First-principles data

Formula	Symmetry	Theory	Remark	Energy of mixing from AgCu2AsS4 and AgCu2AsSe4 in the I-42m structure [meV/atom]
orthorhombic AgCu₂AsSe₂S₂	No. 42	LC-ωPBE	doubtful: it includes the strain energy of another functional's geometry	5.599